At the r2SCAN meta-GGA level, NaScS2 (R-3m) shows an elastic shear modulus of 38.8 GPa and a tensile modulus of 95 GPa. According to r2SCAN+rVV10, Cu$_{3}$MnSeS$_{3}$ (R3m, rhombohedral) has a magnetic moment of 0.00 μB/atom. At the DFT (PBE) level, elpasolite Rb$_{2}$KScF$_{6}$ (Fm$\bar{3}$m, cubic) shows a magnetic moment of 0.00 μB/atom. At the HSE06 hybrid DFT level, BeInAlTe$_{4}$ (I$\bar{4}$, tetragonal) shows a calculated VBM–CBM gap of 1.74 eV. According to HSE06 hybrid DFT, CaGeP$_{2}$ (I$\bar{4}$2d, tetragonal) has a calculated smallest valence-to-conduction band separation at the same k-point of 2.33 eV, a D$_{calc}$ of 3.14 g/cc and an energy relative to the most stable decomposition products of 85 meV/atom. At the r2SCAN meta-GGA level, GdGa$_{2}$ (I4$_{1}$/amd, tetragonal) shows an elastic shear modulus of 54.7 GPa and a tensile modulus of 134 GPa. At the r2SCAN meta-GGA level, Na$_{3}$ZrCl$_{6}$F (P6$_{3}$mc, hexagonal) shows a volume per atom of 22.9 Å3/atom. At the HSE06 hybrid DFT level, Na$_{3}$LaBr$_{6}$ (R$\bar{3}$, rhombohedral) shows a calculated VBM–CBM gap of 5.62 eV. At the r2SCAN meta-GGA level, Na2CrMoS4 (P2/c) shows a volume per atom of 18.2 Å3/atom. At the r2SCAN+rVV10 level, Cs2PtAt6 (Fm-3m) shows a ΔH$_{f}$ of -0.80 eV atom⁻¹. At the r2SCAN+rVV10 level, Pb$_{2}$Zn(BO$_{3}$)$_{2}$ (C2, monoclinic) (no spin) shows a calculated VBM–CBM gap of 3.10 eV. According to r2SCAN+U, LiFeO$_{2}$ (Pnnm, orthorhombic) has a maximum altermagnetic spin splitting of 0.62 eV, an avg. altermagnetic splitting ΔE$_{avg}$ of 0.135 eV and an altermagnetic (AM) stabilisation energy ΔE = min(E$_{non}$-AM) − min(E$_{AM}$) of 84.5 meV per magnetic atom. At the r2SCAN+rVV10 level, CuCrP$_{2}$Se$_{6}$ (C2, monoclinic) (remark: the magnetic order is undecided) shows a magnetic moment of 0.30 μB/atom. At the DFT (PBE) level, SbOF (Pnma, orthorhombic) shows a ΔH$_{f}$ of -1.76 eV atom⁻¹. At the HSE06+D3 level, HfSeS2 (Pm) shows a calculated VBM–CBM gap of 1.46 eV. According to r2SCAN meta-GGA, FeSe (P4/nmm) has a D$_{calc}$ of 5.02 g/cc and a crystal binding energy relative to isolated atoms of 4.01 eV atom⁻¹. Experimentally, FeSe (P4/nmm) has a density of 6.7 g/cm³ (300 K) and a cohesive energy of 3.66 eV per atom (heats of formation).